Calculated properties

When the Fe_Al defect in Al1 N1 (charge state +1, S = 2, approximately C_3v symmetry) is calculated with DD-PBE0 on HSE06 geometries, the integrated spin density summed over all Al sites is 0.12 electrons, the integrated spin density summed over all Fe sites is 3.67 electrons and the integrated spin density summed over all N sites is 0.21 electrons.

When Zr on Al's site next to interstitial H in alpha-Al2O3 (space group R-3c) (charge -2, spin 1, about C3 symmetry) is calculated with DD-PBE0 on HSE06 geometries, the integrated spin density summed over all Al sites is 0.12 electrons, the integrated spin density summed over all H sites is 0.13 electrons, the integrated spin density summed over all O sites is 0.53 electrons and the integrated spin density summed over all Zr sites is 1.22 electrons.